According to MACE-MPA-0 (machine-learned potential), PdCu$_{4}$In (F-43m, no. 216) has a lowest optical phonon at the zone centre (negative if imaginary) of 63.02 cm⁻¹. According to GGA-PBEsol, Nb$_{3}$Cr$_{5}$C$_{4}$ (P4mm, no. 99) (spins antiparallel between neighbouring (110) planes) has a volume of 11.0 Å³/atom. At the GGA-PBEsol level, Fr$_{3}$HF$_{2}$ (P-3m1, no. 164) shows a theoretical band gap of 2.43 eV. At the r²SCAN level, Ni2Mo3O8 (P63mc) (+2% uniaxial strain along [0001]) (remark: doubtful: a label or description may not fit the structure that was computed) shows a volume of 11.3 Å³/atom.